Calculated properties

crystal & space group & case & functional & result \\
\hline
Li2MgCdP2 & P-4m2 & - & DFT-PBEsol & electron effective mass 0.32 electron masses \\
Eu2H3Cl & P-3m1 & under biaxial strain of +1.6% in the (0001) plane & DFT-HSE06 & calculated band gap 1.36 eV \\